Calculated properties

r2SCAN+rVV10 run on Tb₂OI₂ (101̄7) [R3̄m, No. 166] finished: surface energy = 0.35 J/m²
PBE0 run on LiAlCl₄ [P2₁/c, No. 14] finished: energy of formation = -1.81 eV per atom
r2SCAN run on Ag3AuTe2 [I4132] finished: energy of formation = -0.10 eV per atom
r2SCAN run on Cu₂HfO₃ [P1̄, No. 2] finished: density = 8.13 g/cm³, energy above competing phases = 105 meV/atom
r2SCAN+rVV10 run on Sc₃Zr₄S₇ [P6̄, No. 174] finished: volume = 17.8 Å³ per atom
r2SCAN run on defect chalcopyrite HgAl2Se4 [I-4] finished: bulk modulus = 38 GPa [expt.: bulk modulus 66 GPa (defect chalcopyrite, second-order Birch-Murnaghan fit, high-pressure X-ray diffraction)]
r2SCAN run on Na₃Sc₂TiSe₆ [P3̄m1, No. 164] finished: bulk modulus = 49 GPa
r2SCAN+U run on Cu₃TcO₄ [P4̄3m, No. 215] finished: density = 5.96 g/cm³, energy above competing phases = 194 meV/atom
r2SCAN run on Zn₂Co₃IrS₈ (1 1 1) [P4₃32, No. 212], spin-paired calculation (remark: may be polar) finished: surface energy = 1.22 J/m²
r2SCAN+rVV10 run on RuNb2O7 [C2/c] finished: density = 5.79 g/cm³, energy above competing phases = 42 meV/atom, cohesive energy = 6.40 eV/atom
PBEsol run on LaCo₄Ru [Cmmm, No. 65] finished: largest atomic moment = 1.44 μB, magnetisation = 0.81 T, size of the spin polarisation at Fermi level = 56 %, lead of parallel spins over the best other order = 5 meV per magnetic atom
r2SCAN run on Ti₃VMn₂C [Fd3̄m, No. 227] finished: largest atomic moment = 2.89 μB, magnetisation = 0.27 T, size of the spin polarisation at Fermi level = 30 %
r2SCAN run on Sc₅Pt₂ [C2/c, No. 15] finished: density = 6.69 g/cm³, energy above competing phases = 39 meV/atom, cohesive energy = 5.35 eV/atom, states at Fermi level = 1.33 per eV per atom
r2SCAN+rVV10 run on AuZn2Bi [P4/mmm] finished: density = 11.38 g/cm³, energy above competing phases = 244 meV/atom, cohesive energy = 2.33 eV/atom, states at Fermi level = 0.38 per eV per atom
HSE06 run on Na₂WTcO₆ [P2₁/c, No. 14] finished: energy of formation = -1.96 eV per atom
r2SCAN run on TaFe₄Si [P6₃mc, No. 186] finished: largest atomic moment = 2.99 μB, magnetisation = 1.33 T, size of the spin polarisation at Fermi level = 45 %, lead of parallel spins over the best other order = 80 meV per magnetic atom
r2SCAN run on Zn₃InN₃ [P6₃/mmc, No. 194] finished: energy of formation = 0.01 eV per atom
r2SCAN run on Sr₃WCr₂MnCu₂ [P3̄m1, No. 164] finished: energy of formation = 0.05 eV per atom
r2SCAN run on Mn₃Sc₄In₆Al₁₁O₃₆ [P321, No. 150] (remark: the magnetic order is undecided) finished: net moment = 0.07 μB per atom
r2SCAN+U run on CaMg₁₂V₅O₁₈ [Cm, No. 8] finished: gain of a spin spiral over the lowest collinear order = 6.7 meV per magnetic atom
r2SCAN run on LaYb2N3 [P21/m] (remark: the magnetic order is undecided) finished: largest atomic moment = 0.84 μB, magnetisation = 0.00 T, size of the spin polarisation at Fermi level = 0.00 %, lead of parallel spins over the best other order = -7 meV per magnetic atom
r2SCAN run on ordered Sr₂Hf₀.₅Ti₀.₅O₄ [P4/mbm, No. 127] finished: volume = 14.3 Å³ per atom
r2SCAN run on NaFeO₂ (101̄0) [P31c, No. 159] finished: surface energy = 0.69 J/m²
r2SCAN+U+rVV10 run on Bi₂CoO₅ [P1, No. 1] finished: density = 8.82 g/cm³, energy above competing phases = 19 meV/atom